Al2NP (space group Pmc21) / DFT (PBEsol) / volume 14.7 Å³ per atom
Rh2O3(II)-type diindium trioxide, +1.5% uniaxial strain parallel to [010] / evGW0@PBEsol / computed smallest direct gap 1.827 eV [experiment: unstrained In2O3 (Ia-3): band gap = 2.6 eV]
AgAlGeS4 (space group I-4) / HSE06 hybrid DFT / computed band gap 3.39 eV
Sc3CoPt2 (space group P4/mmm) / BEEF-vdW / volume 17.3 Å³ per atom
Cs4TlBr5 (space group I4, #79) / DFT-LDA / volume 40.1 Å³ per atom
LaLuSbTe (space group R3m, #160) / optB86b-vdW / volume 30.5 Å³ per atom
Ti7MnGe4 (space group C2/m, #12), (001) in-plane biaxial strain of -0.8% / HSE06 hybrid DFT / density of states within about 0.4 eV of the Fermi level 0.516 states/eV per atom / energy relative to the unstrained cell 2.317 meV/atom / mean in-plane stress, positive in tension -3.118 GPa
Hf6MoWCo4 (space group I4/mmm) / HSE06 hybrid DFT / density of states within about 0.4 eV of the Fermi level 0.575 states/eV per atom
Sr2PdPtP2 (space group Pc, #7) / r2SCAN+D3(BJ)-ATM / computed band gap 0.00 eV
Ti3Zr (space group Cmmm) / BLYP / computed band gap 0.00 eV [experiment: Ti0.75Zr0.25 (alloy, α (hcp), P63/mmc): band gap = 0 eV (a metal, no gap)]
SbGeSi6 (space group R3, #146) / HSEsol+SOC / computed band gap 0.00 eV
ZrNb2Mo3 (space group P4/mmm, #123) / WC / density of states within about 0.2 eV of the Fermi level 1.033 states/eV per atom
ZrScRh10 (space group C2/m, #12) / LAK (remark: doubtful: it includes the strain energy of another functional's geometry) / formation energy -0.39 eV per atom
Ba3CaSbTe2Cl (space group Immm, #71) / DFT (PBEsol) / mean electron effective mass 0.37 electron masses
K2CdSnS4 (space group I-4, #82), 2 GPa / DFT (PBEsol) (remark: without LO-TO splitting) / highest zone-center phonon frequency 362 cm⁻¹
BaCuSi2P3 (space group P21/m, #11) / DFT (PBEsol) (remark: doubtful: the gap is so narrow that the bands may be inverted) / hole mass (harmonic mean over directions) 0.592 m_e